First-principles data

Crystal	Space group	Theory	Volume [Å^3/atom]
LaRu12B6	R-3m, no. 166	r2SCAN	12.5